Calculated properties

At the transition-state theory on optB88-vdW//r²SCAN+rVV10 level, Mo(CO)6 adsorbed on a full inhibitor layer of 1,3-dimethylimidazol-2-ylidene (bound by IMe → C5H7N2* + ½ H2; 3.4 per nm²), less one molecule per cell, on TiN (100), bare (1.78 nm² cell, gas at 10 Pa) (remark: not checked against measurements; with estimated vibrations) shows a log10 of the equilibrium site occupancy (fraction of sites) by the intact molecule at 250 °C, neglecting reactions of -4.2. At the transition-state theory on rev-vdW-DF2//r²SCAN+rVV10 level, MoCl5 adsorbed on a full inhibitor layer of acetic acid (bound by AcOH + OH* → C2H3O2* + H2O; 3.4 per nm²) on OH-terminated a-WO<sub>3</sub> (4.1 OH/nm²) as a model for tungsten native oxide (1.46 nm² cell, gas at 10 Pa) (remark: not checked against measurements; one patch of a glass that a learned potential made; with estimated vibrations) shows a log10 of the equilibrium site occupancy (fraction of sites) by the intact molecule at 400 °C, neglecting reactions of -7.8. According to transition-state theory on HSE06-D3(BJ)//r²SCAN+rVV10, tricarbonyl(trimethylenemethane)ruthenium adsorbed on a full inhibitor layer of pinacolborane (bound by HBpin + H* → BC6H12O2* + H2; 1.7 per nm²) on a-Si<sub>3</sub>N<sub>4</sub> with 4.3 NH<sub>2</sub>/nm² and 4.3 NH/nm² (1.16 nm² cell, gas at 10 Pa) (remark: not checked against measurements; one patch of a glass that a learned potential made; the slab has a lower form; with estimated vibrations) has a log10 of the equilibrium site occupancy (fraction of sites) by the intact molecule at 250 °C, neglecting reactions of -9.0. At the transition-state theory on rev-vdW-DF2//r²SCAN+rVV10 level, (cyclopentadienyl)tris(dimethylamido)hafnium adsorbed on a full inhibitor layer of octylphosphonic acid (bound by OctPO3H2 → PC8H18O3* + ½ H2; 5.4 per nm²) on clean Cu(111) (1.48 nm² cell, gas at 10 Pa) (remark: not checked against measurements; with estimated vibrations) shows a log10 of the equilibrium site occupancy (fraction of sites) by the intact molecule at 250 °C, neglecting reactions of -11.2. At the transition-state theory on r²SCAN+rVV10 level, (cyclopentadienyl)tris(dimethylamido)hafnium adsorbed on a full inhibitor layer of butyltrihydroxysilane (bound by Si(nBu)(OH)3 → SiC4H11O3* + ½ H2; 5.1 per nm²), less one molecule per cell, on clean Ru(0001) (1.57 nm² cell, gas at 10 Pa) (remark: not checked against measurements; the reference layer relaxed to a lower form; with estimated vibrations) shows a log10 of the equilibrium site occupancy (fraction of sites) by the intact molecule at 250 °C, neglecting reactions of -9.1. According to transition-state theory on rev-vdW-DF2//r²SCAN+rVV10, tetrakis(dimethylamido)hafnium adsorbed on GaN(0001) with 3/4 ML OH and 1/4 ML H<sub>2</sub>O on the top-layer Ga atoms (1.05 nm² cell, gas at 10 Pa) (remark: not checked against measurements; a lower, reacted state exists; the polar slab has an unscreened field; the slab has a lower form) has a log10 of the equilibrium site occupancy (fraction of sites) by the intact molecule at 250 °C, neglecting reactions of -11.9. At the transition-state theory on HSE06-D3(BJ)//r²SCAN+rVV10 level, tricarbonyl(trimethylenemethane)ruthenium adsorbed on hydroxylated rutile SnO<sub>2</sub>(110) surface, terminal OH density 4.7 nm⁻² and bridging OH density 4.7 nm⁻² (1.29 nm² cell, gas at 10 Pa) (remark: not checked against measurements; sensitive to the slab's thickness) shows a log10 of the equilibrium site occupancy (fraction of sites) by the intact molecule at 250 °C, neglecting reactions of -8.0. According to transition-state theory on r²SCAN+rVV10, tetrakis(dimethylamido)hafnium adsorbed on a full inhibitor layer of pentanenitrile (bound by BuCN → C5H8N* + ½ H2; 2.7 per nm²), less one molecule per cell, on bare W(110) (1.48 nm² cell, gas at 10 Pa) (remark: not checked against measurements; with estimated vibrations) has a log10 of the equilibrium site occupancy (fraction of sites) by the intact molecule at 250 °C, neglecting reactions of -5.9. According to transition-state theory on optB88-vdW//r²SCAN+rVV10, tetrakis(dimethylamido)hafnium adsorbed on a full inhibitor layer of pinacolborane (bound by HBpin + H* → BC6H12O2* + H2; 3.3 per nm²), less one molecule per cell, on amorphous HfO2 with 6.7 OH per nm² (1.19 nm² cell, gas at 10 Pa) (remark: not checked against measurements; one patch of a glass that a learned potential made; with estimated vibrations) has a log10 of the equilibrium site occupancy (fraction of sites) by the intact molecule at 250 °C, neglecting reactions of -3.6. According to transition-state theory on ωB97M-V//r²SCAN+rVV10, (tert-butylimido)tris(dimethylamido)tantalum adsorbed on a full inhibitor layer of (dimethylamino)trimethylsilane (bound by SiMe3(NMe2) + H* → SiC3H9* + C2H7N; 2.8 per nm²) on OH-terminated amorphous SiO<sub>2</sub> (4.1 OH nm⁻²) (1.45 nm² cell, gas at 10 Pa) (remark: not checked against measurements; one patch of a glass that a learned potential made; the slab has a lower form; with estimated vibrations) has a log10 of the equilibrium site occupancy (fraction of sites) by the intact molecule at 250 °C, neglecting reactions of -9.2. According to transition-state theory on optB88-vdW//r²SCAN+rVV10, tetrakis(dimethylamido)hafnium adsorbed on a full inhibitor layer of butanethiol (bound by BuSH + NH2* → C4H9S* + NH3; 3.4 per nm²) on Si(100)-2×1 fully covered by H–Si–Si–NH<sub>2</sub> dimers with the same orientation along the row (1.18 nm² cell, gas at 10 Pa) (remark: not checked against measurements; with estimated vibrations) has a log10 of the equilibrium site occupancy (fraction of sites) by the intact molecule at 250 °C, neglecting reactions of -7.2. According to transition-state theory on rev-vdW-DF2//r²SCAN+rVV10, Mo(CO)6 adsorbed on Si0.5Ge0.5(100), with OH on each dimer's Si and H on its Ge, on alternate sides of the row (1.22 nm² cell, gas at 10 Pa) (remark: not checked against measurements; one random arrangement of the alloy) has a log10 of the equilibrium site occupancy (fraction of sites) by the intact molecule at 250 °C, neglecting reactions of -9.1. According to transition-state theory on optB88-vdW//r²SCAN+rVV10, H2 adsorbed on disordered RuO2 layer on Ru(0001), with 3.8 OH per nm² (a model of ruthenium's native oxide), carrying the product of O-H* + MoOF4 → O-MoOF3* + HF (1.57 nm² cell, gas at 10 Pa) (remark: not checked against measurements; its electronic state is in doubt; one patch of a glass that a learned potential made) has a log10 of the equilibrium site occupancy (fraction of sites) by the intact molecule at 250 °C, neglecting reactions of -7.2. According to transition-state theory on optB88-vdW//r²SCAN+rVV10, tricarbonyl(trimethylenemethane)ruthenium adsorbed on a full inhibitor layer of (dimethylamino)trimethylsilane (bound by SiMe3(NMe2) + H* → SiC3H9* + C2H7N; 2.8 per nm²) on hydroxylated w-ZnO(0001) with 5.6 bridging OH nm⁻² (1.44 nm² cell, gas at 10 Pa) (remark: not checked against measurements; the polar slab has an unscreened field; with estimated vibrations) has a log10 of the equilibrium site occupancy (fraction of sites) by the intact molecule at 250 °C, neglecting reactions of -9.6. According to transition-state theory on optB88-vdW//r²SCAN+rVV10, tricarbonyl(trimethylenemethane)ruthenium adsorbed on bare CoSi<sub>2</sub>(111) with the surface stacking sequence Si/Co/Si (1.10 nm² cell, gas at 10 Pa) (remark: not checked against measurements; a lower, reacted state exists; includes a rearrangement of the surface; the adsorbed molecule has a nearly broken bond) has a log10 of the equilibrium site occupancy (fraction of sites) by the intact molecule at 250 °C, neglecting reactions of 0.0. At the transition-state theory on r²SCAN+rVV10 level, tricarbonyl(trimethylenemethane)ruthenium adsorbed on a full inhibitor layer of butanal (bound by butanal → C4H7O* + ½ H2; 5.4 per nm²) on bare Pt(111) (1.67 nm² cell, gas at 10 Pa) (remark: not checked against measurements; the reference layer relaxed to a lower form; with estimated vibrations) shows a log10 of the equilibrium site occupancy (fraction of sites) by the intact molecule at 250 °C, neglecting reactions of -10.7.